First-principles data

## KBa2NpS5 [Immm, no. 71]
r2SCAN+rVV10 results
avg. Bader vol. (K): 25.5 Å3
avg. Bader vol. (Ba): 28.3 Å3
avg. Bader vol. (Np): 17.6 Å3
avg. Bader vol. (S): 35.7 Å3

## PuV3O9 [C2/c, no. 15]
r2SCAN+U results
calculated bandgap energy: 0.7 eV

## LiAl(IO3)4 [P-1, no. 2]
r2SCAN+rVV10 results
E_hull: 0.0 meV per atom
atomization energy per atom: 3.49 eV per atom
calculated density: 4.97 g/cm³
ΔHf (incl. SOC): -0.955 eV per atom

## Fr2YbBr4 [I4/mmm, no. 139]
r2SCAN+rVV10 results
V/N: 41 A^3/atom

## La2Mg12Ag7 [P-6, no. 174]
r2SCAN meta-GGA results
shortest Mg–Ag bond length: 2.71 Å
shortest La–Ag bond length: 3.35 Å

## Na2MnP5O15 [P21/m, no. 11]
HSE06 hybrid DFT results
calculated bandgap energy: 3.6 eV

## C13H16N6O [P-1, no. 2]
r2SCAN+rVV10 results
calculated smallest direct band-gap energy Eg,dir: 3.48 eV

## Ca3V2Cu2P4 [P-3m1, no. 164]
r2SCAN meta-GGA results
shortest Cu–P bond length: 2.28 Å
shortest V–P bond length: 2.43 Å
shortest Ca–P bond length: 2.93 Å

## Ta2Te3 [P21/m]
r2SCAN+rVV10 results
calculated SOC-corrected band gap: 0.00 eV

## Ca8Pd2Cu [Cm]
r2SCAN meta-GGA results
Pd-site Vzz: -7.33 ×10²¹ V/m²
EFG asymmetry parameter η at the Pd site: 0.43
modulus of the palladium nuclear quadrupole coupling e²Qq/h: 117 MHz
max. NQR freq. (Pd): 33.9 MHz
Cu-site Vzz: 1.29 ×10²¹ V/m²
EFG asymmetry parameter η at the Cu site: 0.95

## MgPd8Sn2 [Immm]
r2SCAN meta-GGA results
plasma frequency: 4.83 eV
root-mean-square Fermi velocity: 6.69 ×10⁵ m/s
resistivity–mean free path product (ρλ): 15.0 ×10⁻¹⁶ Ω m²
minimum plasma frequency: 4.40 eV
largest principal value of ωp: 5.17 eV
ρλ product along the best axis: 12.8 ×10⁻¹⁶ Ω m²

## SnNbF7 [P21/m, no. 11]
r2SCAN+rVV10 results
avg. Bader vol. (Sn): 18.9 Å3
avg. Bader vol. (Nb): 8.5 Å3
avg. Bader vol. (F): 13.1 Å3